DFT results

crystal  space group  theory  excess enthalpy over a mechanical mixture of Cm TaNbAs4 and Cm TaNbP4 [meV/atom]
TaNbAsP3  P1  RPA@r²SCAN  7.887